DFT results

Within r2SCAN+rVV10, the etch step (*O)SiF3 + HF(g) + HF(g) → *OH + HF(g) + SiF4(g) (HF breaking the last Si-O back bond, with a second HF as the proton's relay; once the site has reacted with 2 HF) on α-cristobalite SiO2(101) with 4.9 single silanols per nm² (1.63 nm² cell) (remark: this method missed its lab check on barriers; a higher saddle may lie on the way; the saddle covers only a later part of the step; the saddle covers only part of the step) is found to have a reverse barrier (from the adsorbed products) of 0.94 eV.
The complex formed by a Ge dopant on a Zr site and a Ta dopant on a Zr site (Ge_{Zr}–Ta_{Zr}) in monoclinic ZrO2 (charge 0, spin 1/2, about C1 symmetry, nucleus: O with 1 Ge at 1.84 Å and 2 Zr at 2.12 to 2.16 Å, 1.84 Å from the atom with the most spin) was studied in hybrid DFT (HSE06) (remark: this charge is never the stable one), where its net p spin on the atom (in its PAW sphere) equals 0.064 electrons.
The complex formed by a S dopant on an O site and a vacant O site (S_{O}–Va_{O}) in baddeleyite-type HfO2 (3-fold Hf-coordinated O site (mean distance 2.08 Å) and 3-fold Hf-coordinated O site (mean distance 2.08 Å), total magnetic moment 1 μB for q = +3 and 0 μB for q = +2, metastable configuration for q = +2) was studied in hybrid DFT (HSE06) (remark: it has rearranged away from the named sites; one charge is never the lowest (negative U); such values missed their lab check), where its relaxation energy (charge +3, from the geometry of charge +2) equals 1.02 eV, its Huang Rhys factor (charge +3, from the geometry of charge +2) equals 30, its effective phonon energy (charge +3, along the +3/+2 configuration coordinate) equals 28 meV, its relaxation energy (charge +2, from the geometry of charge +3) equals 1.27 eV, its Huang Rhys factor (charge +2, from the geometry of charge +3) equals 36 and its effective phonon energy (charge +2, along the +3/+2 configuration coordinate) equals 30 meV.
Within DFT (r2SCAN), an O atom (bonded to 2 Ga and 2 Zn; to 2 Ga and 1 Zn without the defect; 3.47 Å from the defect) at interstitial H (charge +1; as a hydroxyl; nearest metals Ga at 2.3 Å, Ga at 2.4 Å, Ga at 2.6 Å, Zn at 2.6 Å and Zn at 3.0 Å) in amorphous GaZnO_x (Ga/Zn = 2/1) (remark: not checked against measurements; a learned potential made the glass; without the cell's charged background, about 0.2 eV higher per unit of positive charge; with the core hole its sign may differ) is found to have an initial-state O 1s binding-energy shift (relative to its element's mean in the defect-free film) of 0.96 eV and an initial-state O 1s binding-energy shift (relative to the same atom without the defect) of 0.81 eV.